Task: estimate the r2SCAN-L result for an atomically thin sheet of CuSe₂Cl in P2₁/c (5 layers).
Answer: CBM depth below vacuum 4.9 eV

Task: estimate the TASK result for a sheet of Ga2Se3 in C2/m (1 layer).
Answer: CBM depth below vacuum 3.3 eV

Q: What does hybrid DFT (HSE06) give for Mg₅ZnO₆ (1 1 0) in P4̄m2 (7.9 Å film)?
A: The CBM depth below vacuum is 2.6 eV.

Task: estimate the hybrid DFT (HSE06) result for the (11-20) surface of YbZn2As2 in P-3m1 (6.2 Å film).
Answer: CBM depth below vacuum 3.5 eV

Task: estimate the rVV10 result for an atomically thin sheet of Ca₂HgBr₆ in C2/m (1 layer).
Answer: CBM depth below vacuum 5.1 eV

Task: estimate the hybrid DFT (HSE06) result for ScCuSe₂ (1 1 0) in C2/m (11.1 Å film).
Answer: CBM depth below vacuum 3.8 eV

Task: estimate the hybrid DFT (HSE06) result for the (001) surface of CsI2Br in Pnma (14.5 Å film).
Answer: CBM depth below vacuum 3.7 eV

Task: estimate the rVV10 result for an atomically thin sheet of Mo₃S₂SeTe₃ in Cm (1 layer) (remark: doubtful).
Answer: CBM depth below vacuum 4.3 eV